Computed values

ScHfTi₄ [P6̄] by DFT-PBEsol (remark: doubtful: the cell and its end members may not have kept one structure) => E_mix (ref. ScTi₅ and ScHf₅, both P6̄2m) 20.32 meV/atom